r²SCAN predicts that W5Si (space group P4/mmm) has a mass per unit volume of 17.15 g cm⁻³, a cohesive energy of 7.33 eV/atom and a DOS(E_F) of 0.709 per eV per atom.
r2SCAN+rVV10 gives a (0001)-oriented Tl2Sb2S surface (space group R-3m) a surface energy of 0.21 J m-2.
r2SCAN+rVV10 gives Nb3MnP4 (space group P-6m2) a mass per unit volume of 6.10 g cm⁻³, an energy above the convex hull of competing phases of 11 meV per atom, a cohesive energy of 5.73 eV/atom and a DOS(E_F) of 0.27 per eV per atom.
r²SCAN predicts that Rb4Ag4BrF15 (space group Cm) has a mass per unit volume of 4.14 g cm⁻³, an energy above the convex hull of competing phases of 57 meV per atom and a cohesive energy of 3.03 eV/atom.
r²SCAN gives LiMnAl2 (space group P4/mmm) an E_f of -0.21 eV/atom.
r2SCAN+U gives GdTiO3 (space group Pnma) a magnetic moment per atom of 1.20 Bohr magnetons per atom. Measurements on it find a saturation moment per atom of 1.16 μB (at high field, magnetization).
r²SCAN predicts that InAlO (space group Pm) has a mass per unit volume of 5.40 g cm⁻³, an energy above the convex hull of competing phases of 64 meV per atom, a cohesive energy of 4.72 eV/atom and a DOS(E_F) of 0.22 per eV per atom.
r²SCAN predicts that the (110) surface of LiAlH4 (space group P21/c) has a surface energy of 0.52 J m-2.